Simulation summary

Formula, System, Theory, "d_min(C–P), q = +1 [Å]", "Δr(C) from the lattice site, q = +1 [Å]", "d_min(C–P), q = 0 [Å]", "Δr(C) from the lattice site, q = 0 [Å]", "d_min(C–P), q = -1 [Å]", "Δr(C) from the lattice site, q = -1 [Å]"
GaP, C_Ga defect, hybrid DFT (HSE06), 2.00, 0.02, 1.87, 0.44, 1.82, 0.85